We ran TASK on ZnMgSe₂ (P4̄m2, no. 115) and found that its calculated excess of the least direct gap over the band gap in TASK is 0.00 eV. When Na₃PO₄ (Pmn2₁, no. 31) is calculated with r²SCAN, the calculated least direct gap is 4.63 eV. We ran r²SCAN+rVV10 on Al₃TlAs₄ (Pmn2₁, no. 31) and found that its density is 5.00 g/cm³, its energy above competing phases is 40 meV/atom and its cohesive energy is 3.65 eV/atom. We ran r²SCAN on the Al₇Fe₃N₁₀(101̄4) surface (R3m, no. 160) (remark: may be polar) and found that its surface energy is 2.20 J/m².